1. Ge1 Si5(100) surface [I-4m2], 7.8 Å film, hydrogen-capped: HSE06@PBE electron affinity 3.18 eV
2. CaF2 [Fm-3m], (111) surface, 12.5 Å film: DFT-PBE electron affinity 0.71 eV
3. wurtzite InSb(10-10) surface, 12.0 Å film: HSE06+D3(BJ) electron affinity 3.68 eV; vs measured: InSb (zincblende, F-43m): electron affinity = 4.72 eV (300 K)
4. Ge1 S1 Se3 Sn1 [Cm], atomically thin sheet, 1 layer: HSE06@PBE (remark: doubtful) electron affinity 5.52 eV
5. Au2 Ge1 K2 Se4, (010)-oriented film, about 10 Å thick (on the ordered crystal's own axes), with Te for the outermost Se: DFT-r2SCAN electron affinity 3.70 eV
6. Ga3PAs2 [Imm2], (100) surface, 7.9 Å film: HSE03 electron affinity 3.84 eV
7. B1 N1, point defect Si_B in a sheet, 25% Si: DFT (LDA) (remark: doubtful) electron affinity 3.79 eV
8. Hg3SeTe2 [P3m1], (11-20) surface, 6.8 Å film: DFT-PBE electron affinity 4.14 eV
9. antifluorite Na2Te(111) surface, 4.1 Å film: revPBE electron affinity 1.64 eV
10. Al1 Ga1 N2(010) surface [Pmc2_1], 5.4 Å film: PBE0@PBE electron affinity 2.79 eV
11. beta-Si3N4 [P63/m], (0001) surface, 4.4 Å film: DFT-PBE electron affinity 4.62 eV; vs measured: Si3N4 (amorphous): electron affinity = 2 eV
12. Al2 Ca1 Si2, (11-20)-oriented film, about 8 Å thick, with Sr for the outermost Ca: DFT-PBE electron affinity 3.15 eV
13. Pt1 S4 Sn1 [C2/m], atomically thin sheet, 3 layers: DFT-PBE electron affinity 5.17 eV
14. tetradymite-type Sb2SeTe2 [R-3m], sheet, 2 layers: PBE+D3(BJ) electron affinity 4.32 eV
15. Pb4 S1 Se2 Te1(110) surface [P4mm], 6.1 Å film: DFT-PBE electron affinity 3.28 eV
16. Ca1 Mg1 Si1, (010)-oriented film, about 9 Å thick: DFT-HSE06 electron affinity 2.77 eV
17. Bi4 S1 Sb4 Se7 Te4, atomically thin sheet: DFT-PBE (remark: doubtful) electron affinity 4.63 eV
18. Si3 Sn1(100) surface [Pmma], 4.0 Å film, hydrogen-capped: DFT-r2SCAN electron affinity 3.09 eV
19. fergusonite YNbO4(010) surface, 10.9 Å film: DFT-PBEsol electron affinity 3.70 eV
20. Mo1 S2 Se2 W1 [Cm], atomically thin sheet, 2 layers: DFT-r2SCAN electron affinity 4.08 eV
21. As1 Be1 Li1(100) surface [P4/nmm], 11.3 Å film: DFT (LDA) electron affinity 3.24 eV
22. Mo1 Se2, atomically thin sheet: DFT-PBE electron affinity 3.69 eV
23. Ga1 In1 S2 [R3m], atomically thin sheet, 1 layer: PBE+D3(BJ) (remark: doubtful) electron affinity 4.54 eV
24. La1 O6 Ta1 Ti1(11-20) surface [P312], 5.3 Å film: DFT-PBE electron affinity 3.83 eV